Q: What does GGA-PBEsol give for HfVO4 [P21]?
A: The E_form is -2.89 eV atom⁻¹.